Computed values

reaction Al(CH3CH(CH2)CH3)(acac)* → Al(acac)* + CH3CH(CH2)CH3* on Al-terminated RuAl(100), acac: acetylacetonate
functional: rev-vdW-DF2
remark: this method missed its lab check
E_a from the adsorbed reactant: 1.03 eV

the reaction Al(CH3)I2* → Al(CH3)I* + I* on Al-terminated γ-TiAl(110)
functional: rev-vdW-DF2
remark: this method missed its lab check
E_a from the adsorbed reactant: 0.01 eV
apparent activation energy relative to the gas-phase reactant: -1.89 eV

reaction MoH(Cp)* → MoH* + (Cp)* on Mo/N-terminated β-Mo2N(001)
functional: optB88-vdW//rev-vdW-DF2
remark: the same calculation in rev-vdW-DF2 missed its lab check; only an estimate, as no saddle converged
E_a from the adsorbed reactant: 1.49 eV

CH2CHCCH* → CHCHCCH* + H* on the Al-terminated θ-CuAl2(001) surface
functional: RPBE//rev-vdW-DF2
E_a from the adsorbed reactant: 0.97 eV
apparent activation energy relative to the gas-phase reactant: -0.83 eV